DFT results

MnN₂Se₂ in P3̄m1, No. 164, +1.5% biaxial strain in the (0001) plane by PBEsol+SOC -> calculated band gap 0.0 eV
rutile MgF2 in P42/mnm, +3% biaxial strain in the (110) plane by DFT (r2SCAN) -> lowest optical phonon at the zone centre (negative if imaginary) 100.3 cm⁻¹, mean electronic relative permittivity 1.944, long-wavelength refractive index (mean over directions) 1.394; vs expt.: unstrained MgF2 (P42/mnm): refractive index = 1.378 (293 K); unstrained MgF2 (rutile, P42/mnm): electronic permittivity = 1.9